First-principles data

* HfCo2Ge2 (No. 139): rVV10 formation energy -0.29 eV/atom
* Pt2Ni3Co5 (No. 38): HSE06 (remark: doubtful: the cells may be in different spin or electronic states, so their differences needn't come from the stated change) density of states within about 0.2 eV of the Fermi level 0.319 states/eV per atom, spin polarisation near the Fermi level -31.76 %, largest spin moment on one atom 2.242 μB
* half-Heusler ErNiBi (F-43m): WC net magnetic moment 0.91 μB/atom
* Si2H2Cl4 (P21/c), at 2 GPa: r2SCAN+rVV10 lowest optical phonon at the zone centre (negative if imaginary) 47.13 cm⁻¹
* AgAuNiIn (P3m1): HSE06 lowest optical phonon at the zone centre (negative if imaginary) 50.80 cm⁻¹
* Zn4HgSeTe4 (I4mm): PET-OMAD-S (machine-learned potential) volume 24.5 Å³/atom
* ZrSnS2Te2 (P-3m1): rev-vdW-DF2 volume 26.0 Å³/atom
* ordered Cd0.125Zn0.875 (No. 225): r2SCAN calculated band gap 0.00 eV
* Sr12Ag2TlIn (Cmmm): HSE06 density of states within about 0.4 eV of the Fermi level 0.696 states/eV per atom
* ZnLi2GeS2Se2 (No. 42): r2SCAN (remark: doubtful) hole mass (harmonic mean over directions) 0.895 m_e
* MgBaTe2 (No. 123): LDA shear modulus (Hill average) 19.33 GPa, Young's modulus (Hill average) 49.77 GPa, elastic constant C11 65.20 GPa, elastic constant C12 37.98 GPa, elastic constant C13 13.94 GPa, elastic constant C33 89.21 GPa
* Zn4PbS3Te2 (No. 139): MACE-MPA-0 (machine-learned potential) (remark: without LO-TO splitting) highest zone-center phonon frequency 288 cm-1